Calculated properties

According to MS2, Zr2N [No. 136] has a DOS within ~0.4 eV of E_F of 0.484 states/eV per atom.